When spinel Ni<sub>2</sub>GeO<sub>4</sub> (at 8 GPa) is calculated with HSE06 (remark: without LO-TO splitting), the highest optical phonon frequency at Γ is 807 cm-1.
When K4NiP2S8 (P-1) is calculated with HSE06 (remark: without LO-TO splitting), the highest optical phonon frequency at Γ is 605 cm-1.
We ran r2SCAN on VSe<sub>2</sub> (Pnma) (on the lattice of HfSe2) (remark: doubtful; without LO-TO splitting) and found that its highest optical phonon frequency at Γ is 227 cm-1.
When Hg<sub>6</sub>BeTe<sub>7</sub> (R3m) is calculated with r2SCAN (remark: without LO-TO splitting), the highest optical phonon frequency at Γ is 460 cm-1.
We ran PBEsol on RuTi<sub>5</sub> (Cmmm) (+3% uniaxial strain along [100], other dimensions held) (remark: without LO-TO splitting) and found that its highest optical phonon frequency at Γ is 245 cm-1.
We ran PET-OMat-S (machine-learned potential) on SnSiO3 (R-3) (remark: without LO-TO splitting) and found that its highest optical phonon frequency at Γ is 757 cm-1.
We ran r2SCAN on MgLuNO (P4/mmm) (+3% biaxial strain in the (110) plane) (remark: without LO-TO splitting) and found that its highest optical phonon frequency at Γ is 487 cm-1.
We ran r2SCAN on ZrTe (P4/nmm) (remark: without LO-TO splitting) and found that its highest optical phonon frequency at Γ is 201 cm-1.
When GaInSe<sub>2</sub>Te (Cm) is calculated with PET-OMat-S+D3(BJ) (machine-learned potential) (remark: without LO-TO splitting), the highest optical phonon frequency at Γ is 285 cm-1.
When Ba2LaNbO6 (R-3) is calculated with r2SCAN (remark: without LO-TO splitting), the highest optical phonon frequency at Γ is 765 cm-1.
We ran PBEsol on In5P3AsSb (Cm) (+2.25% biaxial strain in the (001) plane) (remark: without LO-TO splitting) and found that its highest optical phonon frequency at Γ is 309 cm-1.
We ran PBEsol on InHg<sub>2</sub>AgSe<sub>4</sub> (I-42m) (-3% biaxial strain in the (001) plane, other dimensions held) (remark: without LO-TO splitting) and found that its highest optical phonon frequency at Γ is 220 cm-1.
When HgP<sub>2</sub> (Pna2<sub>1</sub>) is calculated with PET-OMat-S (machine-learned potential) (remark: without LO-TO splitting), the highest optical phonon frequency at Γ is 445 cm-1.
We ran PBEsol on CsKHgO2 (I4mm) (remark: without LO-TO splitting) and found that its highest optical phonon frequency at Γ is 618 cm-1.
We ran r2SCAN on wurtz-stannite CdAg<sub>2</sub>SiS<sub>4</sub> (+2.4% shear strain between [010] and [100]) (remark: without LO-TO splitting) and found that its highest optical phonon frequency at Γ is 520 cm-1.
When AgTeO (P1) (-1% biaxial strain in the (001) plane) is calculated with PBEsol (remark: without LO-TO splitting), the highest optical phonon frequency at Γ is 613 cm-1.